Computed values

* K2MgH3F (space group Immm), (001) surface, 13.3 Å film: HISS computed E_gap 4.10 eV
* Ir1 O3 Sr2 (space group Immm, No. 71): GGA-PBEsol lowest zone-centre optic mode frequency (negative when imaginary) 113.8 cm^-1